* α-cristobalite SiO$_2$(101) surface with 4.9 single silanol groups per nm², band of the Si-O stretch of OH bonded to Si (mixed with the motion of the slab's own bonds; one mode per cell) at the reacting site after the step O-HfBr3* + H2S → O-HfBr2(SH)* + HBr (earlier: HfBr4 binds at O-H and loses Br as HBr), 1.6 nm² supercell: DFT-PBEsol (remark: the product may have lower forms) mean length of the stretching bonds 1.624 Å